Calculated properties

Compound & Symmetry & Functional & Remark & Mixing enthalpy with respect to Cm Ga$_{3}$Al$_{2}$N$_{2}$P$_{3}$ and Cm Ga$_{3}$Al$_{2}$N$_{2}$Sb$_{3}$ [meV atom⁻¹] \\
\hline
Ga3Al2N2SbP2 & Cm & DFT-LDA & doubtful: it includes the strain energy of another functional's geometry & 16.35 \\